We ran r2SCAN on Hf substituting for Ti in Ti8Co2PdSb4 (C2) (1 in 16) and found that its a-axis length is 11.51 Å, its b lattice parameter is 10.35 Å, its cell parameter along the c axis is 4.947 Å, its ⟨d⟩ from the doped site to its 2 NNs is 2.620 Å and its ΔV$_{atom}$/V$_{atom}$ is 1.049 %.